SnSiO4 [P2], -1.6% biaxial strain in the (100) plane
functional: rigid-ion Morse (force field)
elastic strain energy: 1.197 meV atom⁻¹
mean biaxial stress (tension positive): -0.794 GPa

cubic Cs₂AgYCl₆ [#225], +1.5% uniaxial strain along [001]
functional: DFT-PBEsol
computed minimum direct band gap: 3.977 eV

tetragonal Fe₅Co₂PtNi₂ [#99]
functional: DFT (LDA)
density of states within about 0.2 eV of the Fermi energy: 1.025 states/eV per atom
spin polarisation in the vicinity of the Fermi level: -68.44 %
maximum local spin moment: 2.803 Bohr magnetons

tetragonal FePdCo₂ [#139], -2.4% biaxial strain in the (001) plane
functional: DFT-PBEsol
magnetic moment per atom: 1.63 μB per atom